Calculated properties

Formula	Symmetry	Method	Result
BaZnOS	Cmcm	DFT-r2SCAN	formation enthalpy -2.05 eV atom⁻¹
tetragonal As1 Ge1 La2	I4$_{1}$/amd	DFT-r2SCAN	crystal density 5.85 g/cm^3; energy above the convex hull of competing phases 117 meV atom⁻¹; cohesive energy 4.93 eV atom⁻¹; D(E$_{F}$) 0.70 per eV per atom
hexagonal Be2 Rh3 U1	P6/mmm	DFT-PBE	volume 14.1 Å³/atom
trigonal C1 Mg1 N2 Ti2	P$\bar{3}$m1	r2SCAN+rVV10	crystal density 4.49 g/cm^3; energy above the convex hull of competing phases 34 meV atom⁻¹; cohesive energy 6.22 eV atom⁻¹; D(E$_{F}$) 0.09 per eV per atom
MgO (magnesium oxide)	-	DFT-HSE06	total magnetic moment per atom 0.00 μ_B/atom
Na2C2O4	P21/c	r2SCAN+rVV10	bulk modulus B 47 GPa
orthorhombic Cs1 Fe1 O2	P2$_{1}$2$_{1}$2$_{1}$	r2SCAN linear response, Monte Carlo	linear-response Néel temperature T$_{N}$ 1056 K
hexagonal Be1 Ce1 Si1	P6$_{3}$/mmc	DFT-PBE	largest atom-resolved magnetic moment 0.43 μB; volume magnetization μ$_{0M}$ 0.00 T; abs(P(E$_{F}$)) 0.0 %; FM stabilisation energy against the most favourable competing order -6 meV per magnetic atom
hexagonal Bi1 Cu1 Ge1 Y2	P6$_{3}$/mmc	DFT-r2SCAN	formation enthalpy -0.89 eV atom⁻¹
tetragonal Ca1 I6 Yb2	P4$_{2}$/m	DFT-r2SCAN	total magnetic moment per atom 0.00 μ_B/atom
trigonal Cd1 O24 Sr3 Ta8	P$\bar{3}$1m	DFT-HSE06	total magnetic moment per atom 0.00 μ_B/atom
Na2PdO2	C2/m	r2SCAN+rVV10	total magnetic moment per atom 0.00 μ_B/atom